{"compound": "La-Sc-Zn compound La3ScZn4", "space_group": "P4/mmm", "method": "r2SCAN meta-GGA", "unscreened plasma energy of free electrons [eV]": 3.32, "least unscreened plasma energy over polarisations [eV]": 1.90, "lowest plasmon [eV]": 12.00, "plasmonic quality −ε1/ε2 at 633 nm": 0.35, "sunlight absorbed by an opaque piece [%]": 36, "daylight through a 10 nm film [%]": 24}
{"compound": "Ta-Nb-Pt compound TaNbPt", "space_group": "Fmm2", "method": "r2SCAN meta-GGA", "unscreened plasma energy of free electrons [eV]": 5.83, "least unscreened plasma energy over polarisations [eV]": 5.02, "lowest plasmon [eV]": 15.25, "plasmonic quality −ε1/ε2 at 633 nm": 0.00, "sunlight absorbed by an opaque piece [%]": 37, "daylight through a 10 nm film [%]": 15}